AlRbP [C2/m, monoclinic], -0.8% uniaxial strain along [010]; r²SCAN; average electron effective mass 0.48 m₀
Tl₂BaSe₂O₈ [R3̄m, rhombohedral]; r2SCAN+rVV10; average electron effective mass 0.56 m₀
AgK₅As₂ [R3̄m, rhombohedral], on the lattice of Rb5AgAs2; GGA-PBEsol; average electron effective mass 0.16 m₀
C₁₀H₄N₂S₂ [P1̄, triclinic]; HSE06+D3(BJ) (remark: doubtful); average electron effective mass 2.22 m₀
SnAsS₃ [C2/m, monoclinic]; DFT-LDA; average electron effective mass 0.22 m₀
CdMg₃F₈ [Cmmm, orthorhombic]; GGA-PBEsol; average electron effective mass 0.56 m₀
NbTaCs₆Po₈ [P4̄3m, cubic]; r²SCAN; average electron effective mass 0.90 m₀
CdPb₅Se₃Te₃ [P3m1, trigonal], -1.5% biaxial strain in the (11-20) plane; HSE (remark: doubtful); average electron effective mass 0.19 m₀
HfMgO₃ [R3̄, rhombohedral]; GGA-PBEsol; average electron effective mass 1.95 m₀
PbHfS3 [R3c], -2.4% biaxial strain in the (0001) plane; GLLB-SC; average electron effective mass 0.44 m₀
Ag₃BrI₂ [Imm2, orthorhombic]; GFN1-xTB (tight binding); average electron effective mass 0.44 m₀
Cu4CdHgBr8 [Amm2]; GGA-PBEsol (remark: doubtful: the gap is so narrow that the bands may be inverted); average electron effective mass 0.14 m₀
TaYN₂O [Fmmm, orthorhombic], on the lattice of LaTaN2O; r²SCAN (remark: doubtful); average electron effective mass 0.43 m₀
In3Al4P4As3 [R3m], at 3 GPa; r²SCAN; average electron effective mass 0.35 m₀
C12H12F12 [P-1]; DFT-LDA (remark: doubtful); average electron effective mass 2.58 m₀
CdMgLi₂Sb₂ [P4̄m2, tetragonal], on the lattice of Li2MgCdBi2; sX-LDA; average electron effective mass 0.08 m₀
Ba2Cu2Cd2Te5 [P1], at 1.5 GPa; GGA-PBEsol; average electron effective mass 0.34 m₀
AlInSrS₄ [P4/nbm, tetragonal]; r²SCAN; average electron effective mass 0.35 m₀
Ga₂CdZnCu₂S₆ [P1, triclinic], -2.4% biaxial strain in the (001) plane; HSE; average electron effective mass 0.20 m₀
BaSrHfS4 [Cmmm]; GGA-PBEsol (remark: doubtful); average electron effective mass 0.23 m₀
Bi₂Ba₃ [R3̄c, rhombohedral]; GGA-PBEsol; average electron effective mass 0.15 m₀
AlInB₂N₄ [I4̄2m, tetragonal]; GGA-PBEsol; average electron effective mass 0.34 m₀
ZnCdLa₂P₂O₂ [P4̄m2, tetragonal]; GGA-PBEsol; average electron effective mass 0.27 m₀
C₂H₁₀BN [P2₁/c, monoclinic], at 3 GPa; r2SCAN+rVV10; average electron effective mass 0.88 m₀